Relaxed structures from a DFT study of interstitial O near the interface of Al2O3 on GaN(0001)

They can include metastable forms and reference structures, such as a clean host or a free molecule. Learned potentials proposed many of the starting structures, and made any amorphous part.

A periodic cell (Al52Ga75H4N75O80, charge +2), relaxed in r2SCAN:
286
Lattice="11.4785 0 0 -0.4415 11.47 0 -0.3313 -0.3754 23.6772" pbc="T T T"
N 7.869 5.496 0.045
N 0.81 10.084 0.026
N 8.747 2.458 0.108
N 2.533 4.007 0.095
N 10.959 4.79 0.117
N 6.547 0.173 0.231
N 0.345 1.688 0.187
N 4.758 6.269 0.15
N 1.692 7.062 0.247
N 6.967 8.551 0.154
N 3.912 9.363 0.199
N 10.053 7.833 0.294
N 9.167 10.887 0.292
Ga 5.166 1.485 0.668
Ga 2.166 2.194 0.697
Ga 7.362 3.737 0.668
Ga 4.321 4.475 0.744
Ga 2.548 10.629 0.74
Ga 8.31 0.733 0.843
Ga 10.482 3.013 0.755
Ga 1.225 5.246 0.796
Ga 9.583 6.006 0.797
Ga 6.559 6.747 0.765
Ga 3.488 7.566 0.81
Ga 0.35 8.359 0.824
Ga 5.679 9.831 0.825
Ga 10.98 11.336 0.787
Ga 8.692 9.083 0.88
N 5.189 1.444 2.663
N 2.117 2.203 2.671
N 10.507 2.976 2.714
N 7.4 3.731 2.674
N 4.312 4.495 2.71
N 1.23 5.267 2.741
N 6.533 6.788 2.729
N 2.544 10.624 2.707
N 10.961 11.376 2.734
N 8.293 0.695 2.774
N 9.616 6.017 2.752
N 3.441 7.562 2.75
N 0.359 8.333 2.764
N 8.726 9.092 2.806
N 5.653 9.857 2.761
Ga 3.437 0.936 3.337
Ga 0.357 1.699 3.349
Ga 5.646 3.217 3.326
Ga 6.514 0.187 3.361
Ga 8.734 2.487 3.363
Ga 2.553 3.978 3.351
Ga 10.946 4.749 3.382
Ga 7.846 5.5 3.355
Ga 4.768 6.274 3.356
Ga 1.677 7.045 3.387
Ga 10.064 7.804 3.383
Ga 6.962 8.567 3.4
Ga 3.873 9.356 3.363
Ga 0.8 10.113 3.397
Ga 9.186 10.885 3.388
N 6.516 0.186 5.31
N 3.421 0.941 5.298
N 0.342 1.699 5.308
N 8.738 2.475 5.321
N 5.64 3.23 5.289
N 2.538 3.991 5.312
N 10.94 4.753 5.337
N 7.845 5.522 5.309
N 4.757 6.295 5.311
N 1.661 7.047 5.336
N 10.058 7.812 5.334
N 6.963 8.591 5.342
N 3.862 9.36 5.315
N 0.78 10.111 5.341
N 9.182 10.885 5.338
Ga 5.184 1.454 5.94
Ga 7.402 3.744 5.948
Ga 4.309 4.506 5.924
Ga 3.426 7.574 5.949
Ga 11.385 -0.074 5.986
Ga 8.284 0.688 5.954
Ga 2.096 2.21 5.962
Ga 10.504 2.969 5.977
Ga 1.22 5.268 5.984
Ga 9.606 6.03 5.962
Ga 6.526 6.803 5.953
Ga 0.338 8.326 5.981
Ga 8.739 9.098 5.971
Ga 5.628 9.874 5.95
Ga 2.539 10.635 5.969
N -0.084 -0.084 7.938
N 8.286 0.674 7.904
N 5.175 1.455 7.885
N 2.084 2.212 7.917
N 10.512 2.956 7.937
N 7.408 3.744 7.897
N 4.307 4.517 7.869
N 9.599 6.026 7.909
N 6.535 6.822 7.897
N 3.419 7.582 7.896
N 0.336 8.315 7.93
N 8.754 9.095 7.92
N 5.619 9.883 7.893
N 2.525 10.636 7.917
N 1.21 5.269 7.953
Ga 6.511 0.193 8.544
Ga 8.732 2.453 8.54
Ga 5.632 3.237 8.499
Ga 2.562 3.984 8.541
Ga 4.761 6.307 8.49
Ga 6.966 8.628 8.523
Ga 3.858 9.368 8.543
Ga 3.415 0.948 8.557
Ga 0.347 1.675 8.632
Ga 10.899 4.753 8.576
Ga 7.839 5.53 8.556
Ga 1.672 7.064 8.574
Ga 10.057 7.79 8.585
Ga 0.774 10.086 8.597
Ga 9.187 10.884 8.573
N 5.621 3.258 10.431
N 4.769 6.335 10.413
N 6.486 0.236 10.486
N 3.391 0.969 10.499
N 8.727 2.455 10.474
N 2.585 3.988 10.496
N 10.865 4.753 10.543
N 7.804 5.537 10.514
N 10.052 7.759 10.533
N 6.959 8.694 10.454
N 3.83 9.393 10.483
N 0.769 10.029 10.55
N 9.202 10.895 10.511
N 0.342 1.648 10.628
N 1.689 7.049 10.552
Ga 1.211 5.237 10.995
Ga 5.155 1.511 11.095
Ga 10.462 2.94 11.135
Ga 7.384 3.727 11.055
Ga 4.359 4.57 11.053
Ga 6.507 6.883 11.052
Ga 3.473 7.605 11.104
Ga 8.754 9.122 11.092
Ga 5.593 9.943 11.122
Ga 2.495 10.651 11.146
Ga 8.27 0.674 11.177
Ga 2.108 2.235 11.23
Ga 0.32 8.252 11.248
Ga 9.525 6.027 11.277
Ga -0.535 11.286 11.288
H 8.291 0.598 12.71
O 1.084 5.086 12.819
O 6.609 7.42 12.807
O 7.295 3.344 12.871
O 4.747 4.708 12.897
O 3.909 7.505 12.902
O 9.07 8.971 12.911
O 5.184 10.063 12.944
O 4.917 1.705 12.959
O 2.43 11.095 12.954
O 1.838 2.562 13.071
O 10.373 3.026 13.061
O 9.021 6.125 13.125
O -0.309 10.742 13.077
O 0.226 7.892 13.153
Al 5.604 3.247 13.748
Al 8.163 7.676 13.671
Al 4.516 -0.055 13.762
Al 0.453 3.668 13.782
Al 5.353 8.388 13.757
Al 8.716 2.896 13.884
Al 4.039 6.035 13.919
Al 0.838 6.421 13.938
Al 10.554 9.224 14.063
Al 1.088 11.186 14.24
Al 2.733 2.528 14.623
O 8.664 1.329 14.75
O -0.307 5.252 14.792
O 2.432 6.21 14.76
Al 9.331 5.731 14.911
O 6.972 8.619 14.852
O 4.111 3.628 14.988
O 5.14 6.801 15.031
O 3.433 10.042 14.961
O 5.592 0.433 15.078
O 3.101 0.877 15.142
O 9.646 7.621 15.086
O 0.422 0.827 15.162
O 6.647 2.969 15.231
O 8.989 4.002 15.185
O 4.442 9.141 15.249
O 0.671 9.676 15.194
O 9.434 10.245 15.213
Al 10.145 0.496 15.371
O 1.26 3.231 15.408
Al 7.062 1.169 15.637
O 7.542 5.927 15.642
Al 7.959 9.642 15.959
Al 6.517 7.296 16.137
Al 7.478 4.21 16.301
Al 4.538 0.843 16.512
Al 2.402 6.46 16.523
Al -0.174 4.992 16.598
O 7.292 11.103 16.605
Al 0.585 1.962 16.665
Al 4.382 3.976 16.73
O 10.317 1.385 16.873
O 9.732 5.809 16.947
O 0.746 6.384 16.928
O 2.524 8.194 16.866
Al 0.978 9.18 16.855
Al 9.638 7.596 17.014
Al 4.032 9.095 17.016
O 7.982 8.259 17.078
O 6.183 1.464 17.244
O 3.834 2.379 17.267
O 5.949 4.528 17.378
O 3.269 5.219 17.424
O 5.355 7.939 17.412
O 10.792 8.894 17.414
O -0.091 3.511 17.542
O 4.02 10.794 17.528
O 8.513 3.808 17.784
Al 7.177 0.392 18.121
O 1.537 1.388 18.093
Al 9.599 2.465 18.052
O 1.575 9.89 18.449
Al 9.07 5.357 18.695
O 8.515 1.213 18.809
Al 3.301 2.329 18.951
O 9.718 7.222 18.987
Al 5.122 7.628 19.137
Al 10.285 9.304 19.097
Al 1.542 -0.006 19.209
Al 5.911 4.613 19.206
O 2.129 3.677 19.331
O 3.78 8.828 19.275
O 5.94 10.814 19.294
O -0.613 11.018 19.298
Al 0.311 3.474 19.418
Al 2.931 5.314 19.378
O 8.702 10.122 19.36
Al 4.133 10.707 19.41
O 10.6 2.178 19.538
O 10.703 4.955 19.484
O 4.66 5.981 19.48
O 1.694 6.649 19.455
O 3.399 0.631 19.629
Al 1.953 8.455 19.606
Al 9.885 0.498 19.696
O 4.811 3.259 19.672
O 7.544 5.21 19.71
Al -0.178 6.668 19.806
Al 7.141 9.696 19.887
O 6.545 8.096 19.966
O 0.133 8.513 20.06
O 1.585 -0.274 21.139
O 0.549 3.627 21.327
O 3.037 5.132 21.309
O 3.986 10.612 21.32
O 9.343 0.625 21.43
O 6.73 2.068 21.355
O 2.075 8.664 21.426
O 5.818 4.757 21.542
O 3.413 2.295 21.58
Al 5.242 2.933 21.554
O 8.966 3.854 21.584
Al 7.612 5.127 21.646
O 10.809 6.333 21.56
Al 3.165 0.469 21.672
O 8.036 6.913 21.741
O 4.831 7.654 21.711
O 10.046 9.26 21.744
Al 0.49 9.588 21.741
O 7.26 9.761 21.658
Al 8.354 2.126 21.888
Al 2.241 3.644 21.884
Al 10.613 4.53 21.9
Al 6.652 8.071 21.896
Al 4.485 5.893 21.952
Al 3.672 9.007 22.033
Al 9.645 7.527 22.14
Al 8.787 10.475 22.149
H -0.006 1.292 22.842
H 6.256 -0.229 22.887
H 1.353 6.705 22.904
N 3.101 0.508 23.652
N 5.268 2.865 23.659

A periodic cell (Al52Ga75H4N75O80), relaxed in r2SCAN:
286
Lattice="11.4785 0 0 -0.4415 11.47 0 -0.3313 -0.3754 23.6772" pbc="T T T"
N 7.855 5.498 0.045
N 0.794 10.091 0.043
N 8.736 2.459 0.118
N 2.522 4.013 0.072
N 10.947 4.791 0.121
N 6.533 0.175 0.234
N 0.331 1.693 0.192
N 4.743 6.267 0.173
N 6.956 8.556 0.159
N 3.897 9.366 0.186
N 1.678 7.067 0.256
N 10.036 7.838 0.312
N 9.15 10.896 0.295
Ga 5.151 1.486 0.669
Ga 2.153 2.204 0.696
Ga 7.349 3.74 0.677
Ga 4.305 4.471 0.749
Ga 2.541 10.63 0.745
Ga 10.472 3.016 0.768
Ga 1.219 5.246 0.795
Ga 9.57 6.005 0.806
Ga 6.549 6.751 0.775
Ga 3.475 7.576 0.819
Ga 0.337 8.362 0.838
Ga 5.66 9.831 0.824
Ga 10.965 11.341 0.799
Ga 8.293 0.736 0.854
Ga 8.676 9.091 0.893
N 5.177 1.447 2.663
N 2.105 2.21 2.67
N 10.496 2.979 2.72
N 7.389 3.735 2.677
N 4.299 4.496 2.714
N 1.22 5.269 2.741
N 6.523 6.792 2.736
N 2.534 10.627 2.71
N 10.948 11.38 2.741
N 8.28 0.698 2.781
N 9.604 6.019 2.758
N 3.43 7.567 2.757
N 0.347 8.336 2.774
N 8.714 9.096 2.814
N 5.64 9.859 2.763
Ga 3.423 0.943 3.336
Ga 5.632 3.222 3.328
Ga 6.499 0.19 3.364
Ga 0.346 1.704 3.353
Ga 8.72 2.492 3.366
Ga 2.541 3.984 3.356
Ga 10.936 4.755 3.386
Ga 7.832 5.504 3.362
Ga 4.755 6.278 3.358
Ga 1.666 7.048 3.392
Ga 10.051 7.808 3.39
Ga 6.947 8.572 3.406
Ga 3.861 9.362 3.369
Ga 0.789 10.117 3.402
Ga 9.173 10.889 3.396
N 6.509 0.185 5.314
N 3.412 0.941 5.298
N 0.337 1.697 5.311
N 8.732 2.477 5.323
N 5.634 3.232 5.29
N 2.531 3.991 5.318
N 10.935 4.754 5.342
N 7.838 5.521 5.316
N 4.751 6.295 5.315
N 1.655 7.047 5.342
N 10.053 7.812 5.342
N 3.856 9.36 5.322
N 0.773 10.108 5.347
N 9.176 10.883 5.343
N 6.956 8.59 5.351
Ga 8.284 0.686 5.949
Ga 5.176 1.455 5.932
Ga 7.397 3.741 5.949
Ga 4.306 4.505 5.925
Ga 3.422 7.571 5.949
Ga 11.38 -0.079 5.987
Ga 2.091 2.208 5.963
Ga 10.5 2.966 5.974
Ga 1.216 5.267 5.987
Ga 9.601 6.028 5.963
Ga 6.521 6.799 5.956
Ga 0.335 8.322 5.987
Ga 8.736 9.095 5.974
Ga 5.623 9.872 5.952
Ga 2.533 10.633 5.968
N -0.09 -0.089 7.943
N 8.291 0.674 7.9
N 5.165 1.461 7.877
N 2.079 2.211 7.922
N 10.509 2.954 7.935
N 7.404 3.742 7.902
N 4.305 4.519 7.873
N 9.595 6.024 7.913
N 6.531 6.818 7.907
N 3.417 7.579 7.901
N 0.335 8.312 7.943
N 8.751 9.093 7.928
N 5.616 9.884 7.901
N 2.517 10.634 7.918
N 1.208 5.271 7.961
Ga 6.508 0.212 8.512
Ga 8.729 2.454 8.536
Ga 5.625 3.238 8.497
Ga 2.558 3.984 8.536
Ga 4.754 6.308 8.492
Ga 6.963 8.626 8.519
Ga 3.845 9.368 8.533
Ga 3.409 0.946 8.552
Ga 0.337 1.672 8.625
Ga 10.893 4.751 8.568
Ga 7.837 5.527 8.556
Ga 1.673 7.066 8.584
Ga 10.051 7.789 8.588
Ga 0.768 10.088 8.601
Ga 9.182 10.882 8.577
N 6.494 0.271 10.447
N 5.619 3.255 10.434
N 4.77 6.332 10.424
N 3.391 0.955 10.498
N 8.732 2.455 10.474
N 2.589 3.986 10.496
N 10.864 4.744 10.533
N 7.81 5.529 10.523
N 10.049 7.751 10.542
N 6.956 8.688 10.462
N 3.823 9.391 10.482
N 9.198 10.885 10.525
N 0.335 1.636 10.627
N 1.707 7.047 10.579
N 0.765 10.024 10.561
Ga 1.211 5.228 10.988
Ga 6.515 6.87 11.045
Ga 5.593 9.983 11.023
Ga 5.149 1.506 11.1
Ga 10.466 2.934 11.136
Ga 7.384 3.715 11.055
Ga 4.364 4.562 11.055
Ga 3.498 7.607 11.124
Ga 8.755 9.11 11.108
Ga 8.271 0.674 11.171
Ga 2.107 2.224 11.202
Ga 2.491 10.647 11.16
Ga 9.538 6.01 11.282
Ga 0.32 8.243 11.25
Ga -0.535 11.273 11.303
H 8.268 0.598 12.704
O 1.01 5.063 12.799
O 6.634 7.375 12.824
O 5.245 10.188 12.849
O 7.296 3.318 12.87
O 4.796 4.721 12.898
O 4.061 7.555 12.932
O 9.052 8.94 12.935
O 4.882 1.711 12.959
O 1.841 2.541 13.032
O 2.413 11.06 12.977
O 10.373 3.005 13.072
O 0.203 7.863 13.143
O -0.322 10.713 13.103
O 9.059 6.079 13.151
Al 5.472 8.575 13.587
Al 8.198 7.609 13.703
Al 4.475 -0.064 13.822
Al 5.601 3.228 13.751
Al 0.465 3.641 13.776
Al 8.717 2.891 13.894
Al 4.13 6.056 13.916
Al 0.836 6.405 13.931
Al 10.548 9.192 14.087
Al 1.082 11.094 14.283
Al 2.76 2.467 14.561
O 2.469 6.187 14.612
O 8.676 1.318 14.761
O -0.261 5.23 14.835
O 6.983 8.52 14.851
O 3.52 9.942 14.937
O 4.127 3.544 14.964
Al 9.384 5.704 14.957
O 5.602 0.468 15.082
O 3.131 0.838 15.142
O 9.633 7.606 15.1
O 4.771 9.183 15.121
O 0.457 0.76 15.221
O 6.661 2.974 15.231
O 8.972 4.003 15.191
O 0.663 9.557 15.2
O 9.418 10.242 15.239
O 1.307 3.178 15.349
Al 10.171 0.499 15.392
O 4.921 6.438 15.423
Al 7.075 1.176 15.637
O 7.561 5.945 15.695
Al 7.933 9.611 15.954
Al 6.413 7.244 16.167
Al 7.461 4.22 16.301
Al 2.688 6.54 16.344
Al 4.554 0.892 16.52
Al 0.003 5.185 16.634
O 0.891 6.708 16.645
O 7.267 11.077 16.596
Al 0.635 2.033 16.659
Al 4.372 4.02 16.682
Al 4.109 9.268 16.738
O 10.339 1.553 16.812
O 2.724 8.227 16.82
Al 0.985 8.832 16.806
O 9.844 5.834 16.967
Al 9.575 7.599 17.038
O 7.95 8.27 17.11
O 6.216 1.486 17.251
O 3.853 2.413 17.278
O 5.942 4.512 17.395
O 3.176 5.192 17.393
O 5.356 8.098 17.418
O 10.762 8.847 17.421
O 0.144 3.677 17.534
O 4.043 10.84 17.542
O 8.526 3.85 17.779
Al 9.521 2.459 18.048
Al 7.154 0.355 18.112
O 1.555 1.401 18.09
O 1.539 9.784 18.416
Al 9.075 5.364 18.721
O 8.517 1.171 18.775
Al 3.314 2.328 18.96
O 9.667 7.186 19.017
Al 1.573 -0.054 19.133
Al 5.067 7.686 19.102
Al 10.315 9.348 19.069
Al 5.887 4.63 19.214
O -0.604 11.057 19.241
Al 2.903 5.337 19.342
O 5.946 10.793 19.309
Al 0.327 3.499 19.394
O 2.157 3.673 19.398
O 4.628 6.009 19.405
O 1.62 6.646 19.41
O 8.722 10.119 19.383
Al 4.13 10.678 19.425
O 10.584 2.218 19.472
O 10.693 4.958 19.517
O 3.747 8.836 19.464
O 3.392 0.606 19.614
Al 1.928 8.453 19.637
Al 9.898 0.514 19.694
O 4.823 3.253 19.691
O 7.533 5.199 19.721
Al -0.231 6.684 19.856
Al 7.153 9.66 19.875
O 6.506 8.081 19.97
O 0.087 8.517 20.086
O 1.576 -0.304 21.116
O 0.531 3.618 21.323
O 3.022 5.17 21.299
O 9.351 0.641 21.422
O 6.732 2.074 21.358
O 3.976 10.635 21.354
O 5.794 4.775 21.537
O 2.026 8.63 21.468
O 3.405 2.288 21.57
Al 5.238 2.932 21.559
O 8.955 3.854 21.59
O 10.786 6.338 21.593
O 7.26 9.752 21.648
Al 3.141 0.463 21.677
Al 7.595 5.132 21.655
O 8.022 6.918 21.746
O 4.824 7.641 21.748
Al 2.236 3.654 21.848
O 10.034 9.27 21.779
Al 0.47 9.587 21.77
Al 8.348 2.134 21.91
Al 10.602 4.525 21.907
Al 6.63 8.068 21.902
Al 4.464 5.898 21.988
Al 3.651 8.999 22.004
Al 9.621 7.539 22.166
Al 8.773 10.485 22.153
H -0.024 1.298 22.847
H 6.238 -0.229 22.89
H 1.343 6.722 22.913
N 3.08 0.514 23.654
N 5.257 2.867 23.655

A periodic cell (Al52Ga75H4N75O80, charge +1, net moment 1 μB), relaxed in r2SCAN:
286
Lattice="11.4785 0 0 -0.4415 11.47 0 -0.3313 -0.3754 23.6772" pbc="T T T"
N 7.859 5.494 0.045
N 0.796 10.08 0.031
N 8.74 2.453 0.108
N 2.529 4.006 0.068
N 10.949 4.785 0.118
N 6.537 0.169 0.227
N 0.336 1.686 0.184
N 4.747 6.262 0.166
N 6.961 8.551 0.154
N 3.9 9.358 0.187
N 1.682 7.06 0.254
N 10.04 7.831 0.304
N 9.155 10.885 0.29
Ga 5.155 1.481 0.663
Ga 2.158 2.196 0.686
Ga 7.354 3.734 0.667
Ga 4.31 4.467 0.743
Ga 2.542 10.624 0.734
Ga 8.298 0.73 0.843
Ga 10.475 3.009 0.758
Ga 1.221 5.239 0.788
Ga 9.574 6 0.801
Ga 6.552 6.747 0.768
Ga 3.478 7.568 0.814
Ga 0.34 8.354 0.83
Ga 5.665 9.825 0.817
Ga 10.97 11.335 0.787
Ga 8.68 9.082 0.887
N 5.183 1.444 2.658
N 2.112 2.206 2.663
N 10.502 2.976 2.714
N 7.394 3.731 2.672
N 4.305 4.492 2.709
N 1.227 5.265 2.737
N 6.527 6.788 2.731
N 2.539 10.624 2.704
N 10.956 11.378 2.734
N 8.285 0.696 2.772
N 9.611 6.016 2.754
N 3.435 7.562 2.755
N 0.354 8.332 2.769
N 8.721 9.092 2.811
N 5.645 9.857 2.757
Ga 3.429 0.939 3.332
Ga 0.355 1.702 3.349
Ga 5.639 3.217 3.325
Ga 6.506 0.187 3.357
Ga 8.728 2.488 3.361
Ga 2.548 3.978 3.353
Ga 10.944 4.751 3.38
Ga 7.84 5.5 3.355
Ga 4.761 6.273 3.356
Ga 1.672 7.043 3.391
Ga 10.059 7.803 3.387
Ga 6.953 8.569 3.399
Ga 3.867 9.357 3.363
Ga 0.795 10.114 3.396
Ga 9.18 10.889 3.385
N 6.513 0.187 5.308
N 3.418 0.944 5.293
N 0.346 1.705 5.31
N 8.739 2.48 5.318
N 5.638 3.232 5.289
N 2.537 3.992 5.314
N 10.943 4.757 5.335
N 7.845 5.524 5.309
N 4.754 6.294 5.312
N 1.661 7.046 5.342
N 10.06 7.812 5.34
N 6.959 8.592 5.341
N 3.861 9.359 5.316
N 0.78 10.112 5.342
N 9.182 10.89 5.332
Ga 8.284 0.692 5.948
Ga 5.18 1.455 5.939
Ga 7.401 3.746 5.946
Ga 4.307 4.507 5.932
Ga 11.386 -0.07 5.979
Ga 2.101 2.213 5.972
Ga 10.506 2.976 5.978
Ga 1.222 5.266 5.992
Ga 9.608 6.027 5.964
Ga 6.524 6.801 5.951
Ga 3.427 7.572 5.956
Ga 0.342 8.328 5.988
Ga 8.738 9.103 5.959
Ga 5.626 9.876 5.952
Ga 2.543 10.637 5.965
N -0.079 -0.073 7.929
N 8.291 0.682 7.895
N 5.172 1.457 7.881
N 2.098 2.218 7.932
N 10.518 2.973 7.938
N 7.41 3.748 7.891
N 4.306 4.52 7.877
N 9.606 6.022 7.913
N 6.537 6.82 7.893
N 3.422 7.579 7.905
N 0.345 8.323 7.945
N 8.754 9.108 7.904
N 5.622 9.886 7.896
N 2.536 10.64 7.91
N 1.218 5.267 7.962
Ga 6.514 0.206 8.537
Ga 8.736 2.462 8.532
Ga 5.635 3.238 8.499
Ga 4.768 6.307 8.507
Ga 6.973 8.624 8.511
Ga 3.858 9.367 8.548
Ga 3.422 0.942 8.578
Ga 0.35 1.689 8.623
Ga 2.567 3.991 8.575
Ga 10.915 4.763 8.604
Ga 7.84 5.532 8.562
Ga 1.678 7.054 8.589
Ga 10.045 7.798 8.559
Ga 0.789 10.111 8.589
Ga 9.193 10.894 8.564
N 5.634 3.252 10.418
N 4.779 6.331 10.428
N 6.982 8.682 10.436
N 6.495 0.251 10.471
N 3.398 0.941 10.524
N 8.737 2.465 10.461
N 2.598 3.998 10.54
N 7.809 5.54 10.518
N 10.03 7.775 10.499
N 3.842 9.384 10.486
N 0.795 10.079 10.544
N 9.218 10.912 10.504
N 0.35 1.675 10.605
N 10.89 4.768 10.582
N 1.686 7.047 10.575
Ga 5.157 1.512 11.143
Ga 10.463 2.946 11.139
Ga 7.389 3.726 11.054
Ga 4.391 4.557 11.076
Ga 1.227 5.246 11.123
Ga 6.517 6.888 11.09
Ga 3.475 7.603 11.134
Ga 0.31 8.297 11.118
Ga 8.759 9.145 11.085
Ga 5.627 9.937 11.057
Ga 8.274 0.688 11.169
Ga 2.126 2.223 11.222
Ga 2.533 10.635 11.214
Ga -0.077 -0.137 11.28
Ga 9.534 6.039 11.269
H 8.307 0.611 12.7
O 6.664 7.435 12.84
O 4.859 1.822 12.933
O 7.323 3.318 12.86
O 4.88 4.713 12.909
O 1.151 4.932 12.932
O 4.024 7.502 12.883
O 9.078 9.066 12.921
O 5.371 10.043 12.871
O -0.026 8.113 12.998
O 1.825 2.348 13.077
O 10.364 2.926 13.066
O 9.04 6.149 13.106
O -0.269 10.898 13.094
O 2.565 10.867 13.084
O 1.26 7.691 13.566
Al 8.221 7.727 13.677
Al 5.628 3.215 13.75
Al 0.465 3.491 13.797
Al 5.368 8.44 13.819
Al 8.705 2.866 13.893
Al 4.25 6.061 13.877
Al 4.188 10.948 13.918
Al 10.56 9.419 14.046
Al 1.595 -0.221 14.302
Al 1.077 6.104 14.311
Al 2.825 2.404 14.571
O 8.645 1.307 14.768
O -0.36 5.032 14.781
O 2.781 5.9 14.807
Al 9.349 5.7 14.857
O 7.021 8.673 14.868
O 4.187 3.467 15.01
O 4.286 9.453 14.961
O 5.535 0.478 15.053
O 5.21 6.904 15.056
O 9.623 7.585 15.079
O 3.033 0.745 15.234
O 0.409 0.858 15.212
O 6.683 2.956 15.234
O 8.935 4.007 15.173
O 0.674 9.751 15.218
O 9.458 10.294 15.269
Al 10.149 0.56 15.408
O 1.372 3.169 15.386
Al 7.025 1.173 15.632
O 7.593 5.952 15.753
Al 7.971 9.688 15.979
Al 6.571 7.355 16.148
Al 7.466 4.218 16.305
O 0.89 6.408 16.335
Al 4.491 0.844 16.521
Al 2.618 6.466 16.465
Al -0.113 5.001 16.574
Al 4.101 9.174 16.647
O 7.252 11.12 16.609
Al 0.633 2.003 16.689
Al 4.355 3.915 16.732
O 2.615 8.205 16.805
Al 1.015 9.135 16.825
O 10.311 1.51 16.874
Al 9.631 7.594 16.942
O 9.867 5.835 17.024
O 8.013 8.309 17.102
O 6.134 1.462 17.243
O 3.787 2.349 17.315
O 5.922 4.496 17.372
O 5.35 8.063 17.355
O 10.847 8.787 17.422
O 3.253 5.174 17.468
O 3.984 10.751 17.47
O 0.079 3.591 17.567
O 8.526 3.848 17.785
Al 7.117 0.385 18.123
Al 9.512 2.455 18.091
O 1.501 1.391 18.154
O 1.57 9.849 18.442
Al 9.079 5.381 18.72
O 8.473 1.184 18.811
Al 3.304 2.313 19.012
O 9.686 7.233 19.065
Al 5.079 7.676 19.069
Al 10.261 9.248 19.089
Al 1.524 -0.043 19.202
Al 5.892 4.637 19.197
O 1.624 6.632 19.342
O 8.684 10.106 19.349
O 5.897 10.784 19.276
O -0.635 10.983 19.262
Al 0.311 3.459 19.423
O 2.141 3.664 19.415
Al 2.923 5.315 19.373
O 4.649 6.013 19.436
O 3.739 8.796 19.418
Al 4.084 10.637 19.368
O 10.561 2.183 19.522
O 10.688 4.946 19.535
O 3.396 0.589 19.617
Al 1.932 8.439 19.621
Al 9.87 0.468 19.683
O 4.817 3.267 19.683
O 7.531 5.209 19.711
Al -0.215 6.669 19.86
O 6.504 8.086 19.943
Al 7.117 9.679 19.871
O 0.119 8.507 20.085
O 1.571 -0.302 21.127
O 0.526 3.598 21.338
O 3.018 5.17 21.301
O 3.969 10.603 21.331
O 9.335 0.614 21.419
O 6.729 2.063 21.351
O 3.406 2.281 21.549
O 5.799 4.764 21.543
O 2.039 8.612 21.456
Al 5.244 2.93 21.556
O 8.949 3.849 21.587
Al 7.595 5.125 21.649
O 10.804 6.331 21.6
O 7.244 9.751 21.642
Al 3.16 0.446 21.664
O 8.019 6.911 21.738
O 4.833 7.639 21.748
Al 2.235 3.645 21.844
O 10.025 9.252 21.752
Al 0.473 9.568 21.752
Al 8.35 2.119 21.892
Al 10.598 4.519 21.9
Al 6.632 8.063 21.89
Al 4.474 5.896 21.976
Al 3.656 8.986 22.007
Al 8.767 10.467 22.148
Al 9.622 7.524 22.155
H -0.019 1.293 22.84
H 6.242 -0.234 22.883
H 1.348 6.714 22.91
N 3.089 0.507 23.644
N 5.259 2.861 23.651
